Simulation summary

Task: estimate the r2SCAN result for an O atom (bonded to 3 Ga and 1 Zn at 1.89 to 2.01 Å) in amorphous Ga-Zn oxide (Ga:Zn = 1:1) (defect-free, quenched sample 2) (remark: such values missed their lab check; a learned potential made the glass).
Answer: ¹⁷O quadrupolar coupling constant C_Q 2.77 MHz and η (EFG) 0.84

Task: estimate the RPBE on rescaled PBEsol geometries result for the step along [010] on the (100) surface of Ir (Fm-3m) (unreconstructed, one layer high, from the vicinal (701) surface with terraces 13.4 Å wide) (remark: such dipoles came out smaller than the few measured ones).
Answer: dipole moment per step-edge period μ<sub>step</sub> (positive for a work function decrease) 0.283 D

Task: estimate the LDA on r2SCAN+rVV10 geometries result for an isolated slab with 8 metal-atom layers built from bulk ferroelectric Pca21 ZrO<sub>2</sub> in the (011) orientation (polar along c, each face carrying 1 H<sub>2</sub>O per 38 Å² cell, with 1 H⁺ fewer on the positive face and 1 more on the negative face) (remark: not checked against measurements).
Answer: specific surface energy (mean of both faces, relative to the crystal and free H2O at 0 K) 0.80 J m⁻², E<sub>rel</sub> w.r.t. monoclinic P21/c bulk and H<sub>2</sub>O(g) at 0 K 276.8 meV per cation and energy of the parent bulk crystal relative to the bulk monoclinic (P21/c) phase 40.1 meV per cation

Q: What does PBE0-D3(BJ)//ωB97X-D3(BJ) give for dissociative electron attachment to gas-phase RhO(OH) forming OH⁻ and RhO (remark: not checked against measurements)?
A: The thermochemical reaction threshold ΔE(0 K) is 1.46 eV.

Q: What does r2SCAN+rVV10 give for the band of the antisymmetric N-H stretch of weakly hydrogen-bonded NH2 bonded to Si (4 modes per cell) at the reacting site before the step N-MoF5* + N2H4 → N-MoF4(NHNH2)* + HF (earlier: MoF6 binds at N-H and loses F as HF; one surface proton had also moved) on β-Si<sub>3</sub>N<sub>4</sub>(0001) surface terminated with 6.0 NH<sub>2</sub> and 6.0 NH per nm² (lateral cell size 1.5 nm²) (remark: such values missed their lab check in r2SCAN+rVV10; rough for a hydrogen-bonded group)?
A: The anharmonic wavenumber estimated from a Morse potential is 3453 cm^-1.

Task: estimate the RPBE//rev-vdW-DF2 result for the surface reaction Hf(NH<sub>2</sub>)Cl<sub>3</sub>_ads → HfCl<sub>3</sub>_ads + NH<sub>2</sub>_ads at the Hf/N-terminated (100) surface of HfN (remark: this method puts whole depositions too far uphill; the program warned about an electronic state).
Answer: reaction energy for separately adsorbed reactants and products 1.31 eV

Task: estimate the rev-vdW-DF2 result for the surface-bound O atom on a slab of NiAl(110) with Al and Ni in the top layer (O adlayer at 10.0 at./nm² (7 at./cell), energetically preferred site of the most weakly held atom, rest of the layer still on the surface).
Answer: maximum host-atom displacement induced by all O atoms in the cell 0.55 Å and host-lattice strain energy per cell due to all O atoms 2.81 eV

Q: What does B2GP-PLYP-D3(BJ)//ωB97X-D3(BJ) give for the gas-phase dissociative electron attachment e⁻ + GaCpCl2 → GaCpCl + Cl⁻ (remark: not checked against measurements)?
A: The thermochemical reaction threshold ΔE(0 K) is 0.64 eV.

Q: What does HSE06 on r2SCAN geometries give for an In atom (neighbours O at 2.05, 2.08, 2.12 and 2.33 Å; nearest metal In at 3.26 Å; 2.1 Å from the defect) with the most spin in its sphere at an O vacancy holding one H (charge 0; as H on metal; the missing O was bonded to 3 In; nearest metals In at 1.6 Å, In at 2.1 Å, In at 2.4 Å, In at 3.1 Å and In at 3.8 Å) in non-crystalline In<sub>2</sub>O<sub>3</sub> (remark: a learned potential made the glass; this form is never the stable one in HSE06)?
A: The s-channel spin population in the atom's projector augmented-wave sphere is 0.062 electrons, the p contribution to the atom's net spin in its projector augmented-wave (PAW) sphere is 0.058 electrons and the on-site d spin population (PAW sphere) is 0.009 electrons.

Task: estimate the r2SCAN-D4//ωB97X-D3(BJ) result for the appearance of F⁺ from gaseous CuFCl under electron impact (co-products: CuCl + 2 e⁻) (remark: not checked against measurements; an electronic state is unsure).
Answer: thermochemical reaction threshold ΔE(0 K) 21.33 eV

Q: What does B2GP-PLYP-D3(BJ)//ωB97X-D3(BJ) give for gaseous EtPO3H2 (name: ethylphosphonic acid) (remark: not checked against measurements)?
A: The AIE is 10.10 eV.

Task: estimate the HSE06 on r2SCAN+rVV10 geometries result for Al<sub>0.67</sub>Sc<sub>0.33</sub>N:Y (8.33 cat%), layered hexagonal structure with the layers fixed flat (zero pressure, one Al<sub>28</sub>Sc<sub>16</sub>Y<sub>4</sub>N<sub>48</sub> SQS) (remark: not checked against measurements).
Answer: valence band offset relative to the wurtzite phase (anion-aligned) 1.23 eV and CBM relative to wurtzite CBM (aligned at the anions) -0.75 eV